Calculated properties

bare Cu(111), ordered monolayer of the carboxylic acid C5H10O2 (R-COOH → RCOO* + ½ H2, R = butyl), 3.64 molecules per nm², 1 per cell by BEEF-vdW on rev-vdW-DF2 geometries (remark: not checked against measurements) => SAM formation energy per molecule vs the unfunctionalized surface and gas-phase precursor (negative if exothermic) -0.61 eV, work function of the bare surface 4.99 eV